Computed values

With DFT (PBE), we obtain for SnSi3 (R3) a ΔEf of 0.11 eV atom⁻¹.

With PET-OMat-S (machine-learned potential), we obtain for GaScN2 (R3m) a ΔEf of -1.02 eV atom⁻¹.

Calculations on chalcopyrite CdSnSb2 with PBE+D3(BJ) yield a ΔEf of 0.04 eV atom⁻¹.

Calculations on Mg2CdSnO4 (Pmm2) with rev-vdW-DF2 yield a ΔEf of -1.76 eV atom⁻¹.

Calculations on Nb4As3P (P1) (P1 chemical order, 50% hetero-pairs) with DFT (r2SCAN) yield a ΔEf of -0.87 eV atom⁻¹.

With DFT-LDA, we obtain for Al8P2Bi3Sb3 (P3m1) (remark: doubtful: it includes the strain energy of another functional's geometry) a ΔEf of -0.11 eV atom⁻¹.

With DFT (r2SCAN), we obtain for Ba2ScNbO6 (Amm2) a ΔEf of -3.42 eV atom⁻¹.

With DFT (PBE), we obtain for ZnCd3O4 (Pm-3m) a ΔEf of -1.02 eV atom⁻¹.